Simulation summary

Li2ZnGeS4 in Pc, Si substituting for Ge, 1 in 8
functional: r²SCAN
unit cell dimension a: 6.241 Å
length of lattice vector b: 6.534 Å
length of lattice vector c: 10.01 Å
average distance from the dopant site to its 4 nearest neighbors: 2.137 Å
change in cell volume per atom: -0.317 %

Ba4PtAg2 in P-1, #2, V_{Ba}^{0} (next to 3 Ag and 2 Pt), 35-atom cell
functional: r²SCAN
density of electronic states g(E) within roughly 0.4 eV on either side of the Fermi level: 0.606 states/eV per atom

YFe4As2 in P42/mnm, (100) surface, 10.7 Å film
functional: HSE06
remark: doubtful: it includes the strain energy of another functional's geometry
surface energy: 1.5 J m⁻²

GeSb4S7 in P21/m
functional: DD-RSH-CAM
calculated max. energy gap near E_F: 1.604 eV
calculated E_gap (HOMO-LUMO): 1.604 eV

CsFeMo2O8 in P-3, #147, Cs_{i}^{0}, 36-atom cell, from the pure elements
functional: MS0
remark: not the ground state; doubtful: it includes the strain energy of another functional's geometry
defect formation energy: -1.3 eV

MoTaS4 in P-6m2, #187, P_{S} (next to 3 Mo), 1 in 16
functional: r²SCAN+rVV10
unit cell dimension a: 3.266 Å
length of lattice vector c: 12.20 Å
average distance from the dopant site to its 3 nearest neighbors: 2.414 Å
change in cell volume per atom: -0.302 %

AgCuCdSiTe4 in I-4, #82, vanadium-on-silicon substitution, 1 in 5
functional: DD-r²SCANH
remark: doubtful
calculated max. energy gap near E_F: 0.873 eV

Ag3Cu4 in I4/mmm, Ni substituting for Ag (12-fold site), 1 in 15
functional: HSE06
density of electronic states g(E) within roughly 0.4 eV on either side of the Fermi level: 0.237 states/eV per atom

TbNi2Ge2 in I4/mmm, #139
functional: r²SCAN
net magnetic moment μ: 1.3 μ_B/atom

PtSn2V2Se10 in Cm, #8
functional: MACE-MPA-0 (machine-learned potential)
remark: doubtful: it includes the strain energy of another functional's geometry
formation enthalpy: -0.4 eV per atom

SiTe (silicon monotelluride) in R-3m, #166, 2D sheet, 1 layer
functional: LDA
calculated bandgap energy: 0.0 eV
experiment: bulk SiTe (amorphous): optical gap = 1.24 eV (mobility edge to mobility edge transition, pump-probe reflectivity)

Mg4La2IrRh in Amm2, #38, Ca_{Mg} (next to 2 Ir, 5 La, 4 Mg and 1 Rh), 1 in 12
functional: PBEsol
energy of substitution: 0.5 eV

ilmenite CdSnO3 in R-3, In substituting for Cd, 1 in 8
functional: r²SCAN
unit cell dimension a: 5.494 Å
length of lattice vector c: 14.97 Å
average distance from the dopant site to its 6 nearest neighbors: 2.243 Å
change in cell volume per atom: 0.338 %

Ga4AlN2As3 in R3m, (11-20) surface, 7.3 Å film
functional: BEEF-vdW
remark: doubtful: it includes the strain energy of another functional's geometry
surface energy: 0.0 J m⁻²

LaIr3Ni2 in P6/mmm
functional: r²SCAN
unit cell dimension a: 5.275 Å
length of lattice vector c: 4.035 Å

C11b HfPd2
functional: MACE-MPA-0 (machine-learned potential)
volume: 17 Å^3/atom

T-yttrium niobate, Te_{Nb}, 25% Te
functional: N12
remark: doubtful: the cells may differ in a second way, such as a distortion that only some of them made, so their differences needn't come from the stated change
maximum site-projected spin moment: 0.184 μ_B

YLu2AlN in P4/mmm, #123
functional: MGGAC
density of electronic states g(E) within roughly 0.4 eV on either side of the Fermi level: 0.384 states/eV per atom

ceria (cerium dioxide) in Fm-3m, #225, (311) face, 9.8 Å film
functional: PBEsol
surface energy: 1.6 J m⁻²
experiment: CeO2 (Fm-3m): mean surface energy = 1.16 J/m² (surface enthalpy, anhydrous surface, averaged over facets, calorimetry on nanoparticles)

V3Co in Pm-3n
functional: v2-sregTM
density of electronic states g(E) within roughly 0.4 eV on either side of the Fermi level: 1.010 states/eV per atom

La2Ni3Zn5 in P-4m2, #115, V_{Ni}^{0} (5-fold site), 30-atom cell
functional: HSE06
density of electronic states g(E) within roughly 0.4 eV on either side of the Fermi level: 0.451 states/eV per atom

K2PuCl6 in C2/m, #12
functional: PBEsol
minimum nearest-neighbour distance: 2.567 Å

Sc9ZrIn2 in P4/mmm, #123, Hf_{Sc} (site 1 of 4), 1 in 18
functional: WC
remark: doubtful: it includes the strain energy of another functional's geometry
energy of substitution: 0.0 eV

Cu2GeSeTe2(100) slab in Imm2, #44, 4.2 Å film
functional: HSE06
calculated bandgap energy: 1.5 eV